Calculated properties

| formula | symmetry | method | result | measured |
|---|---|---|---|---|
| Ti3Ni4As4 | P-43m, cubic | r²SCAN | density 6.55 g/cm³; decomposition energy ΔEd (compound minus competing phases) 10 meV/atom; E_coh 4.76 eV atom⁻¹ | - |
| Re2Ir3Al | Cmmm, orthorhombic | r²SCAN | density 18.74 g/cm³; decomposition energy ΔEd (compound minus competing phases) 219 meV/atom; E_coh 6.95 eV atom⁻¹; density of states at the Fermi energy 0.68 per eV per atom | - |
| half-Heusler TaRuSb | - | r2SCAN+rVV10 | density 11.61 g/cm³; decomposition energy ΔEd (compound minus competing phases) -118 meV/atom; E_coh 6.40 eV atom⁻¹ | - |
| BaCdOSe | Cmcm, orthorhombic | r²SCAN | density 6.16 g/cm³; decomposition energy ΔEd (compound minus competing phases) 91 meV/atom; E_coh 3.91 eV atom⁻¹ | - |
| Sc2O3 | R-3c, rhombohedral | r²SCAN | density 3.93 g/cm³; decomposition energy ΔEd (compound minus competing phases) 38 meV/atom; E_coh 7.12 eV atom⁻¹ | Sc2O3 (Ia-3): cohesive energy = 7.07 eV per atom (heats of formation); Sc2O3 (body-centred cubic, Ia-3): density = 3.864 g/cm³ |
| Ag2CdGeTe4 | I-4 | r²SCAN | density 5.85 g/cm³; decomposition energy ΔEd (compound minus competing phases) -5 meV/atom; E_coh 2.69 eV atom⁻¹ | - |
| ErFeF6 | Fm-3m | r²SCAN | density 4.14 g/cm³; decomposition energy ΔEd (compound minus competing phases) 61 meV/atom | - |
| ZrRh3Ge2 | P21/m, monoclinic | r²SCAN | density 9.81 g/cm³; decomposition energy ΔEd (compound minus competing phases) 16 meV/atom; E_coh 5.75 eV atom⁻¹; density of states at the Fermi energy 0.35 per eV per atom | - |
| Ti4Ni4Ge7 | I4/mmm, tetragonal | GGA-PBEsol | density 7.52 g/cm³; decomposition energy ΔEd (compound minus competing phases) 4 meV/atom; density of states at the Fermi energy 0.58 per eV per atom | - |
| TiVGeC | P63mc, hexagonal | r²SCAN | density 6.10 g/cm³; decomposition energy ΔEd (compound minus competing phases) 11 meV/atom; E_coh 5.92 eV atom⁻¹; density of states at the Fermi energy 0.43 per eV per atom | - |
| L21 Ru2MnSn | - | r²SCAN | density 10.44 g/cm³; decomposition energy ΔEd (compound minus competing phases) -96 meV/atom; E_coh 4.99 eV atom⁻¹; density of states at the Fermi energy 0.61 per eV per atom | - |
| BaMnC | P4/nmm, tetragonal | r2SCAN+rVV10 | density 5.54 g/cm³; decomposition energy ΔEd (compound minus competing phases) 55 meV/atom; E_coh 4.50 eV atom⁻¹; density of states at the Fermi energy 0.30 per eV per atom | - |
| Ba2P2Se6 | P21/c, monoclinic | r²SCAN | density 4.54 g/cm³; decomposition energy ΔEd (compound minus competing phases) -71 meV/atom; E_coh 3.81 eV atom⁻¹ | - |
| Mg2ScSbO6 | R3, rhombohedral | r²SCAN | density 4.71 g/cm³; decomposition energy ΔEd (compound minus competing phases) -4 meV/atom; E_coh 5.45 eV atom⁻¹ | - |
| Ca3(AsO4)2 | R-3m | r2SCAN+rVV10 | density 4.10 g/cm³; decomposition energy ΔEd (compound minus competing phases) 11 meV/atom; E_coh 5.27 eV atom⁻¹ | Ca3(AsO4)2 (R3c): density = 3.6 g/cm³ (298 K) |
| In3CrO6 | Ia-3, cubic | r²SCAN | density 6.66 g/cm³; decomposition energy ΔEd (compound minus competing phases) 37 meV/atom; E_coh 4.73 eV atom⁻¹ | - |
| CuFeO3 | R-3, rhombohedral | r2SCAN+U | density 5.70 g/cm³; decomposition energy ΔEd (compound minus competing phases) 32 meV/atom | - |
| K2Cu2Te5 | Cmcm | r²SCAN | density 5.20 g/cm³; decomposition energy ΔEd (compound minus competing phases) 14 meV/atom; E_coh 2.83 eV atom⁻¹; density of states at the Fermi energy 0.06 per eV per atom | - |
| YS2 | P21/c | r²SCAN | density 4.19 g/cm³; decomposition energy ΔEd (compound minus competing phases) 17 meV/atom; E_coh 5.33 eV atom⁻¹ | YS2 (phase not stated): density = 4.35 g/cm³ (x-ray) |
| ZnBeGe2N4 | Pmn21, orthorhombic | r²SCAN | density 5.62 g/cm³; decomposition energy ΔEd (compound minus competing phases) 21 meV/atom; E_coh 4.55 eV atom⁻¹ | - |
| scheelite ZrGeO4 | - | r²SCAN | density 6.00 g/cm³; decomposition energy ΔEd (compound minus competing phases) -12 meV/atom; E_coh 6.26 eV atom⁻¹ | - |
| TiCoBi | F-43m, cubic | GGA-PBEsol | density 9.96 g/cm³; decomposition energy ΔEd (compound minus competing phases) -63 meV/atom | - |
| Hf4Al3 | P6/mmm, hexagonal | r²SCAN | density 9.94 g/cm³; decomposition energy ΔEd (compound minus competing phases) -44 meV/atom; E_coh 5.67 eV atom⁻¹; density of states at the Fermi energy 0.33 per eV per atom | density = 9.844 g/cm³ (X-ray) |
| cubic Sr2Si | Fm-3m, cubic | r²SCAN | density 3.05 g/cm³; decomposition energy ΔEd (compound minus competing phases) 6 meV/atom; E_coh 3.21 eV atom⁻¹ | - |